Calculated properties

HSE06 hybrid DFT gives AgAuBi₂O₄ in #12 a bulk modulus of 45 GPa.

MACE-MPA-0 (machine-learned potential) gives Ag₂ZnSiTe₄ in #121 a formation energy of -0.2 eV per atom.